Computed values

r2SCAN+U gives tetragonal TiSnO3 a heat of formation of -2.5 eV atom⁻¹. r²SCAN gives Cu5Te4 in P4mm a heat of formation of -0.1 eV atom⁻¹.